Computed values

| formula | case | functional | remark | pre-modification mean Bader charge, lifted surface Al bonded to 3 added F [e] | mean Bader charge after the modification, lifted surface Al bonded to 3 F of the added atoms [e] | mean length of the intact back bonds to F, O before the modification (lifted surface Al bonded to 3 F of the added atoms) [Å] | mean length of the intact back bonds to F, O after the modification (lifted surface Al bonded to 3 F of the added atoms) [Å] |
|---|---|---|---|---|---|---|---|
| rearranged form of fluorinated α-Al2O3(1-102), with terminal F and bridging F, after adsorbing 4.9 HF per nm² | 1.22 nm² cell | r2SCAN+rVV10 | a rebuilt layer, which a real surface needn't reach | 2.62 | 2.65 | 1.818 | 1.807 |